First-principles data

We ran HSE06 + one-dimensional multiphonon theory on interstitial C in 3C-SiC (F-43m) (net spin 0 μB at charge +2 and 1 μB at charge +1) (remark: from an extrapolated curve; other routes probably dominate; such values missed their lab check badly, and real capture can be far faster) and found that its direct NMP electron capture cross section, 300 K, charge state +2 is 5.5e-19 cm², its direct NMP electron capture cross section, 150 K, charge state +2 is 8.1e-19 cm², its direct NMP electron capture cross section, 450 K, charge state +2 is 5.5e-19 cm², its direct multiphonon electron capture coefficient at 300 K for the defect in charge state +2 is 1.1e-11 cm³/s and its activation energy of the electron capture cross-section near 300 K, charge state +2 is -0.01 eV.
When Hf on Zr's site next to La on Zr's site in monoclinic ZrO2 (P21/c) (charge 0, spin 1/2, about C1 symmetry, nucleus: Zr with 7 O at 2.01 to 2.35 Å, 2.12 Å from the atom with the most spin) is calculated with DD-PBE0 on HSE06 geometries (remark: a lower, rearranged state exists), the ⁹¹Zr quadrupole coupling constant C$_{Q}$ is -43.8 MHz and the ∫(ρ↑ − ρ↓) dV over the atom's Voronoi cell is -0.014 electrons.
When the H$_{\mathrm{i}}$–F$_{\mathrm{O}}$ pair in zircon-type HfSiO$_{4}$ (charge +1, spin 1/2, about C1 symmetry, nucleus: Hf with 8 O at 2.11 to 2.27 Å, 4.11 Å from the atom with the most spin) is calculated with r²SCAN on HSE06 geometries (remark: this charge is never the stable one), the ∫(ρ↑ − ρ↓) dV over the atom's Voronoi cell is 0.006 electrons.
When Ag solute at the Σ9(114)[1$\bar{1}$0] STGB in fcc Rh (one solute atom per 1.23 nm²) is calculated with RPBE (remark: the same calculation in r2SCAN missed its lab check), the impurity segregation energy from substitutional solution in bulk rhodium, energetically most favourable site (negative if bound) is -0.74 eV.
When an O atom (bonded to 3 Hf at 2.01 to 2.11 Å; 2.5 Å from the defect's centre; 4.5 Å into the amorphous HfO2 from the SiO2/HfO2 interface nearest the channel's upper face) at an O vacancy (charge 0; 3.5 Å into the amorphous HfO2 from the SiO2/HfO2 interface nearest the channel's upper face) in a stack of HfO$_{2}$/SiO$_{2}$ on a (001)-oriented silicon substrate is calculated with r²SCAN ΔSCF on HSE06 geometries (remark: atoms' shifts narrowly missed their lab check; one small model of the interface; includes this model's interface dipole), the O 1s BE shift vs. the mean BE inside defect-free a-SiO$_{2}$ on the channel's top surface is -1.54 eV.
We ran r²SCAN+rVV10 on the reaction InMe2* → InMe* + Me* (further dissociation; following InMe3 → InMe2* + Me*; the grafted In is bonded to two O of the surface) on clean monoclinic HfO$_{2}$($\bar{1}$11) (1.31 nm² cell) (remark: not checked against measurements) and found that its reaction energy (E$_{products}$ − E$_{reactants}$) is 1.08 eV.
When CH$_{3}$C(CH$_{3}$)NH_ads → CH$_{3}$C(CH$_{3}$)N_ads + H_ads on aluminum-terminated Ni$_{2}$Al$_{3}$(10$\bar{1}$1) is calculated with harmonic transition-state theory on rev-vdW-DF2 (remark: this method missed its lab check on barriers; the surface itself rearranges), the log10 k$_{fwd}$ (s⁻¹) at 200 °C is -1.1, the log10 k$_{fwd}$ (s⁻¹) at 300 °C is 1.5, the log10 k$_{fwd}$ (s⁻¹) at 400 °C is 3.3, the lg(k$_{rev}$/s⁻¹) at 300 °C, site-normalised, unit coverages is -1.1 and the log10 of the reactive sticking coefficient at 300 °C is 0.0.
We ran LAK on r²SCAN geometries on Sb_Ti-doped TiO$_{2}$ anatase (I41/amd) at 1.56% Ti-site occupancy (4.6×10^20 cm^-3) (periodic array of neutral dopants, at the undoped r2SCAN lattice, no spin-orbit coupling) (remark: the same calculation in HSE06 missed its lab check) and found that its c-axis electron conductivity mass of the pristine host under equivalent rigid-band n-type doping is 5.13 m_0 and its conductivity effective mass perpendicular to c (pristine host, rigid-band model, same electron density) is 0.563 m_0.
When a vacant O site near the interface of orthorhombic-phase Hf$_{0.5}$Zr$_{0.5}$O$_{2}$(100) on amorphous Al$_{2}$O$_{3}$ (3.3 Å into the orthorhombic Hf0.5Zr0.5O2 from interface 1, at a site bonded to 1 Hf + 2 Zr) is calculated with TASK (remark: one site in one model; the same calculation in HSE06 missed its lab check), the effective correlation energy U_eff at charge state +1 is 0.54 eV, the effective correlation energy U_eff at charge state 0 is 0.91 eV and the effective correlation energy U_eff at charge state -1 is 0.08 eV.
When a Ga atom (bonded to 4 O at 1.83 to 1.91 Å) (the higher in coupling of 2 such) in amorphous Ga2O3 (defect-free, quenched sample 5) is calculated with HSE06 on r²SCAN geometries (remark: such values missed their lab check; a learned potential made the glass), the ⁷¹Ga C_Q is 15.8 MHz.
When the PtF$_{6}$ + Ga(CH$_{3}$)$_{3}$ → Pt(CH$_{3}$)F$_{5}$ + Ga(CH$_{3}$)$_{2}$F TS (ligand exchange, gas phase) (triplet path) is calculated with ωB97X-D3(BJ), the interatomic distance R(Ga-F) of the incipient bond is 1.75 Å and the BO_Mayer(Ga–F) of the forming bond is 0.99.
When an In atom (with a share of the trapped electrons; neighbours O at 2.03, 2.13 and 2.16 Å; nearest metal Ga at 2.59 Å; 4.21 Å from the defect) at interstitial H (charge -1; as a hydroxyl; nearest metals Ga at 2.5 Å, Zn at 2.5 Å, Ga at 2.5 Å, Ga at 2.5 Å and Ga at 2.7 Å) in amorphous phase of In-Ga-Zn-O with 1:4:1 cation stoichiometry is calculated with LAK ΔSCF on r²SCAN geometries (remark: not checked against measurements; a learned potential made the glass; metals trap two of the electrons, and in HSE06 such forms are almost never as stable as charge +1; includes a lasting rearrangement of the glass; without the cell's charged background, about 0.2 eV higher per unit of positive charge), the In 3d chemical shift in binding energy, referenced to the average of all In sites in the defect-free film is -0.23 eV.